First-principles data

metallic rhodium in Fm$\bar{3}$m, random distribution of Nb on the Rh sublattice, concentration of 2.9 per 100 host sites; r2SCAN on PBEsol geometries; rough share of the projected density of states at the Fermi level (on Rh): 99 %; rough share of the projected density of states at the Fermi level (on Nb): 1 %